DFT results

LuPd₂Ag (P4/mmm); HISS (remark: without LO-TO splitting); maximum zone-center phonon frequency (no LO-TO splitting) 172 1/cm
PtNiSi₄ (R3̄m); PET-OMAD-S (machine-learned potential) (remark: without LO-TO splitting); maximum zone-center phonon frequency (no LO-TO splitting) 352 1/cm